First-principles data

- Pt$_5$Rh$_2$Mo$_2$ (C2/m, monoclinic): vdW-DF2 computed band gap 0.00 eV
- Sc5Se8 (C2/m), neutral Sc interstitial, 26-atom cell: TASK density of states within about 0.4 eV of the Fermi level 0.260 states/eV per atom
- ZrHf$_2$S$_4$Se$_2$, two-dimensional (2D) nanosheet: HSE06 computed widest gap near the Fermi level 1.724 eV, computed gap between filled and empty levels 1.724 eV
- AuPd$_2$Ba (R-3m, rhombohedral): MS-B86bl density of states within about 0.2 eV of the Fermi level 0.374 states/eV per atom, mean Fermi velocity 7.699 10⁵ m/s